First-principles data

Task: estimate the HSE06 result for the oxygen vacancy near the interface between nitrided SiO₂ and the polar faces of 4H-SiC (0.4 Å into the amorphous SiO2 from interface 1, the Si face, (0001), of 4H-SiC against nitrided SiO2, total charge 0, reaction: Si-Si + HF → Si-F + H-Si) (remark: one path at one site in one model; may include a change elsewhere in the stack; not checked against measurements).
Answer: ΔE‡ (forward) 1.12 eV, backward barrier 2.41 eV and reaction energy, ΔE -1.29 eV